According to DFT-r2SCAN, wurtzite GaN with Ca on 8.33% of the cation sites and Si on 8.33% of the cation sites ((0001) film at 0% biaxial strain, one quasi-random Ga40Ca4Si4N48 cell, single domain) (remark: not checked against measurements) has an elastic stiffness C11 of 318 GPa, an elastic stiffness C12 of 123 GPa, an elastic stiffness C13 of 102 GPa, an elastic stiffness C33 of 339 GPa and an elastic stiffness C44 of 84 GPa. According to LAK on r2SCAN geometries, an O atom (neighbours Ga at 1.84 Å (which has 4 O), Ga at 1.84 Å (3 O), Zn at 1.89 Å (4 O); 2.61 Å from the defect) at an O vacancy holding one H (charge -1; as H on metal; the missing O was bonded to 3 Ga; nearest metals Ga at 1.8 Å, Ga at 1.8 Å, Ga at 1.9 Å, Zn at 3.6 Å and Ga at 3.6 Å) in non-crystalline Ga-Zn oxide of metal composition Ga:Zn = 5:1 (remark: such values missed their lab check; a learned potential made the glass; metals trap two of the electrons) has a NQCC C_Q for ¹⁷O of 4.01 MHz and a η (EFG) of 0.62. At the DFT-r2SCAN level, a Zn atom (neighbours O at 1.94, 2.02 and 2.10 Å; H at 1.63 Å; nearest metal Ga at 2.86 Å; 1.63 Å from the defect) at an O vacancy holding two H (charge +2; as one H on metal and a hydroxyl; the missing O was bonded to 2 Ga and 2 Zn; nearest metals Ga at 1.9 Å, Zn at 1.9 Å, Ga at 2.4 Å, Zn at 2.5 Å and Zn at 3.3 Å) in amorphous Ga-Zn oxide (Ga:Zn = 2:1) (remark: such values missed their lab check; a learned potential made the glass) shows a ⁶⁷Zn NQCC (C_Q) of 24.8 MHz and a η (EFG) of 0.37. At the r2SCAN+rVV10 level, a free-standing (101) film of 6 cation layers cut from tetragonal (P42/nmc) Hf0.5Zr0.5O2 (indexed on a 3.6 × 3.6 × 5.2 Å cell, Hf and Zr in alternate planes, bare, doped with 1 Ca for Hf and 1 O vacancy per 45 Å² cell, dopants in the middle layers) (remark: not checked against measurements; the doped film is only metastable; includes a rearrangement of a face) shows an E_sol per Ca (rocksalt CaO → monoclinic HfO2) of -0.012 eV per Ca and an absolute change on doping in the vacuum-level difference between the two faces of 0.31 eV. According to DFT-r2SCAN, heavily Zn-doped GaAlAs2 (P-4m2) with 3.12% substitution on the Ga sublattice (3.4×10²⁰ cm⁻³) (ordered alloy, periodic dopants in charge state q = 0, undoped lattice parameters from r2SCAN, w/o SOC) (remark: not checked against measurements) has an EV − EF of 0.118 eV and a height of the conduction-band minimum (CBM) above the Fermi energy of 1.551 eV. At the binary-encounter-Bethe (BEB) theory on G0W0 levels//ωB97X-D3(BJ) level, gaseous RuHCl2 (name: dichlorohydridoruthenium) (remark: not checked against measurements) shows a total electron ionization cross section at 100 eV of 12.4 Å², a total electron ionization cross section at 200 eV of 9.79 Å², a total electron ionization cross section at 500 eV of 5.73 Å² and a total electron ionization cross section at 1000 eV of 3.47 Å². According to PBE0-D3(BJ) on r2SCAN+rVV10 geometries, one H2 molecule in amorphous-phase ZrSiO4 (lowest-energy site in one cell, centered 2.81 Å from the nearest atom of the pristine glass, shortest contact H–O 2.61 Å) (remark: not checked against measurements; a learned potential made the glass) has an energy of solution from the gas phase (negative if energetically favourable) of -0.16 eV. At the ωB97M-V/SMD//B3LYP-D4 level, the third transition state in the aqueous cleavage of the Si-Sb bond of SiH2(OH)-SbH2 (a cluster model of antimony-doped silicon) by acid hydrolysis with H3O⁺ (3 further explicit waters, etchant at 1 mol/L, associative path; at this point: Si-Sb breaks and H transfer) shows a WBI(Si–Sb_leaving) of 0.52, an IAO charge on the central Si atom of 1.17 e and a leaving Sb atom charge (IAO) of 0.56 e. At the HSE06-D3(BJ)//r2SCAN+rVV10 with a ωB97M-V cluster correction level, the reaction Si-H* + SiH2Me2 → Si-SiHMe2* + H2 (ligand exchange on a hydrogen-ended surface) on Si(100)-(2×1), with one H on each dimer atom (1.18 nm² cell) (remark: not checked against measurements) shows a ΔE‡ relative to the adsorbed reactants of 2.50 eV, an E(TS) − E(separated reactants) of 2.14 eV, an activation barrier for the reverse reaction, starting from the adsorbed products of 2.38 eV and an overall energy barrier including desorption (largest rise from any state to a subsequent one) of 2.50 eV. At the r2SCAN on r2SCAN+rVV10 geometries level, the reaction La-O + H2 → La-H + H-O of one molecule with one La-O bond in amorphous La2O3 (lowest found in a search over such bonds) (remark: barely checked against measurements; a learned potential made the glass; probably about 0.2 eV too low, to judge by coupled cluster on molecules; the search is unsure in glasses with a metal; not counting bonds whose product is barely a minimum; the attacked bond doesn't fully break) shows a relative TS energy ΔETS (w.r.t. the gas-phase reactant and guest-free glass) of 0.23 eV. According to rev-vdW-DF2 on r2SCAN+rVV10 geometries, isolated Cr atom on free-standing monolayer 1H-MoS2 stretched biaxially by 6%, with two closest-spaced S vacancies on opposite faces (remark: not checked against measurements; assumes that the spin changes freely; leaving the opening costs more) has a through-sheet diffusion barrier from where the atom lands of 1.19 eV. According to rev-vdW-DF2, CH3CH(CH3)OH* → CH3C(CH3)OH* + H* on Rh(111) already carrying 3.0 × 10¹⁴ PF3/cm² (in-plane cell area 1.01 nm²) (remark: this method missed its lab check on clean surfaces' barriers) has an activation energy from the adsorbed reactant of 0.80 eV and a transition-state energy relative to that on the clean surface, both referenced to the gas phase of -0.15 eV. According to G₀W₀@r2SCAN + r2SCAN relaxation energies, Pd on Zr's site in HfZrO4 (P21) (an ordered alloy) (remark: less sure for a partly filled d or f shell; the host's gap may be too narrow; not converged with the cell's size; not checked against measurements) has a charge-state transition level (2+/0) referenced to the VBM of 0.69 eV, a charge-state transition level (0/1−) referenced to the VBM of 2.06 eV, a charge-state transition level (1−/2−) referenced to the VBM of 2.82 eV, a charge-state transition level (2−/3−) referenced to the VBM of 3.82 eV and a charge-state transition level (3−/4−) referenced to the VBM of 4.29 eV. According to transition-state theory with Eckart tunneling on ωB97M-V//ωB97X-D3(BJ), the gas-phase oxidative addition Rh(hfac)(CO) + CH3OH → RhH(CH3O)(hfac)(CO) (hfac: hexafluoroacetylacetonate) (remark: this method missed its lab check on rates; may be far slower at low pressure) has a log10 of the high-pressure-limit rate constant (cm³ molecule⁻¹ s⁻¹) at 100 °C of -17.3, a log10 of the high-pressure-limit rate constant (cm³ molecule⁻¹ s⁻¹) at 200 °C of -16.8, a log10 of the high-pressure-limit rate constant (cm³ molecule⁻¹ s⁻¹) at 300 °C of -16.4 and a log10 of the high-pressure-limit rate constant (cm³ molecule⁻¹ s⁻¹) at 400 °C of -16.1. At the r2SCAN+rVV10 level, the surface obtained from bare amorphous Al2O3 by removing 5.4 O per nm² and filling the vacated sites with S (surface area of 1.11 nm² per cell) (remark: a rebuilt layer, which a real surface needn't reach; from a provisional projection; one patch of a glass that a learned potential made) shows a mean ICOHP for S-Al pairs where the added S binds to 2 Al of -6.69 eV and a ⟨ICOBI⟩(S–Al), added S, CN_Al = 2 of 0.93. At the HSE06 on r2SCAN geometries level, an In atom (neighbours O at 2.02, 2.07, 2.09 and 2.13 Å; nearest metal In at 3.20 Å; 3.0 Å from the defect) at interstitial H (charge +1; as a hydroxyl; nearest metals Zn at 2.4 Å, In at 2.7 Å, In at 2.8 Å, In at 3.0 Å and In at 3.5 Å) in non-crystalline In-Zn oxide of metal composition In:Zn = 5:1 (remark: such values missed their lab check, which had only other elements; a learned potential made the glass) shows a nuclear quadrupole interaction constant C_Q(¹¹⁵In) of 235 MHz and a η (EFG) of 0.78.